DFT results

| compound | space group | method | result |
|---|---|---|---|
| CsRhSe₂ | P3̄m1 | DFT-r2SCAN | crystal density 6.318 g/cm^3; mean NN distance 2.797 angstrom; lattice constant a 3.887 angstrom; c-axis length 7.910 angstrom; Cs-site bond length averaged over the 8 nearest neighbours 3.636 angstrom |
| Ba₂LaNbO₆ | I4/m | DFT-r2SCAN | relative permittivity ε_r (electronic contribution, averaged over directions) 4.491; directionally averaged long-wavelength refractive index 2.119; n_e − n_o 0.033 |
| MoAsP | Pmn2₁ | DFT-r2SCAN | atomic volume 18 Å³ per atom |
| Sc₃Ir₂In | P4/mmm | LAK | atomic volume 19 Å³ per atom |